{"formula": "ordered Cd0.5Zn0.5Te", "sg": "P3m1", "xc": "SevenNet-0+D3(BJ) (machine-learned potential)", "mean atomic volume [Å3/atom]": 31.3}
{"formula": "Ti3CN2", "sg": "I4/mmm", "xc": "PET-OMAD-S (machine-learned potential)", "mean atomic volume [Å3/atom]": 9.5}